First-principles data

tetragonal HfZrSi2O8 (space group I-4, #82) | DFT (LDA) (remark: doubtful: it includes the strain energy of another functional's geometry) | enthalpy of formation: -3.57 eV atom⁻¹
B1 TaC | vdW-DF-cx (remark: doubtful: it includes the strain energy of another functional's geometry) | enthalpy of formation: -0.74 eV atom⁻¹ [experiment: formation enthalpy -143.6 kJ/mol (298 K)]